SnGeO4 in I41/amd; r2SCAN+rVV10; mean atomic volume: 11.3 Å³ per atom
Sm2CrCo3Si4 in P-4m2; r²SCAN (remark: 4f moments left out; the magnetic order is undecided); maximum local magnetic moment: 2.49 μ_B; μ_0M_s: 0.20 T; Fermi-level spin polarization magnitude: 38 %; energy advantage of parallel spin alignment over the best alternative arrangement: 0.0 meV per magnetic atom
HfYGe2N5 in P2_1/c, No. 14; r²SCAN; mean atomic volume: 14.2 Å³ per atom
Ge2S4F in C2, No. 5; r2SCAN+rVV10; ρ: 3.13 g/cm3; E_compound − E_competing phases: 16 meV/atom; cohesive energy E_c: 3.79 eV/atom
MnRhO4 in I41md; a study of an altermagnet's splitting in HSE06 (with r2SCAN's k-mesh correction) (remark: from a coarse k-mesh); mean altermagnetic spin-splitting energy calculated with the HSE06 hybrid functional: 0.053 eV
Cd3CoCr8S16 (cadmium cobalt chromium sulfide) in P6_3mc, No. 186; r²SCAN; net spin moment: 0.75 μB/atom
Zn8Se7S in P-42m; HSE06; heat of formation: -0.88 eV/atom
ScW2N5 (scandium tungsten nitride) in C2/c, No. 15; r²SCAN; mean atomic volume: 12.5 Å³ per atom